Calculated properties

compound & symmetry & system & method & remark & result \\
\hline
TaMoSe4 & Pmma & sheet, 2 layers & HSE06+D3(BJ) & - & DOS near E_F (about ±0.2 eV) 0.388 states/eV per atom \\
Ag5Sc4Mg & P4/mmm, #123 & - & vdW-DF3-opt2 & - & DOS near E_F (about ±0.2 eV) 0.798 states/eV per atom \\
ZnIr2Sc3 & P4/mmm, #123 & (1 0 1) facet, d_slab = 12.1 Å & v2-sregTM & - & DOS near E_F (about ±0.2 eV) 0.626 states/eV per atom \\
NiRu4V3 & I4/mmm, #139 & (1 0 0) facet, d_slab = 10.5 Å & HSE06 & - & DOS near E_F (about ±0.2 eV) 0.530 states/eV per atom \\
Ga4NiRu2La & R-3m, #166 & - & PBEsol & - & DOS near E_F (about ±0.2 eV) 0.562 states/eV per atom; G_Hill 53.13 GPa; Hill Young's modulus E_H 139.6 GPa; second-order elastic constant C11 230.1 GPa; second-order elastic constant C12 110.3 GPa; second-order elastic constant C13 78.99 GPa \\
AlPdSr2 & R3m, #160 & (11-20) facet, d_slab = 4.4 Å & HSE06 & doubtful & DOS near E_F (about ±0.2 eV) 0.567 states/eV per atom \\
Pt2Te & P63/mmc, #194 & (0001) facet, d_slab = 17.4 Å & HISS & - & DOS near E_F (about ±0.2 eV) 0.240 states/eV per atom \\
AuTa8 & I4/mmm, #139 & - & r²SCAN+SOC & - & DOS near E_F (about ±0.2 eV) 0.720 states/eV per atom \\